Calculated properties

CuGaSTe [R3m], uniaxial [0001] strain of +1% by PET-MAD-S 1.6 (machine-learned potential) → ΔE vs. the undeformed cell 0.644 meV per atom, σ (uniaxial, tension positive) 0.888 GPa
In5AlN4P2 [Cm], +1.2% uniaxial strain along [100] by DFT-PBE → a-axis lattice constant 13.96 Å, b 3.657 Å, cell length c 8.828 Å, crystal density 5.521 g/cm3, avg. NN distance rNN 2.174 Å, shortest bond length from Al to its first coordination sphere 1.893 Å
Mo3Fe3B [Fd-3m] by DFT-PBE → max. atomic spin moment ms 0.980 Bohr magnetons
Ti2SnSiO8 [Pmmm] by DFT-PBE (remark: doubtful: it includes the strain energy of another functional's geometry) → formation enthalpy -2.42 eV/atom
Li2MnN2 [P-3m1], uniaxial [1-100] strain of +1.5% by DFT-PBEsol → net magnetization 0.60 μ_B/atom
CuBr2 [C2/m], (001) in-plane biaxial strain of +1.6% by DFT (LDA) → calculated bandgap 0.00 eV
ZrVC2 [R-3m] by RPBE → N(E) within ~0.2 eV of EF 0.457 states/eV per atom, average vF 3.926 10⁵ m/s
NbW2MoSi8 [P2/m] by LDA (VWN) → N(E) within ~0.4 eV of EF 0.213 states/eV per atom
InGa3Se3S [P3m1] by PBE+D3(BJ) → calculated bandgap 0.55 eV
BaSrHf2O6 [Fm-3m] by MACE-MPA-0 (machine-learned potential) → longitudinal acoustic velocity (polycrystalline average) 6.158 km s⁻¹, vt (polycrystal) 3.569 km s⁻¹, Debye temperature ΘD from the average sound velocity 483.2 K
As2Se3, isolated sheet by DFT (LDA) → electron affinity χ 4.53 eV
LiNbO3 [Pna21] by DFT-PBEsol → crystal density 4.671 g/cm3, avg. NN distance rNN 1.914 Å, a-axis lattice constant 5.380 Å, b 5.139 Å, cell length c 7.604 Å, minimum pair distance r_min around Nb sites 1.866 Å [measured: LiNbO3 (ilmenite, R3c): density = 4.628 g/cm³ (single crystal)]